Task: estimate the r²SCAN result for BiInSeS<sub>2</sub> (space group No. 62).
Answer: magnetization M 0.00 μB per atom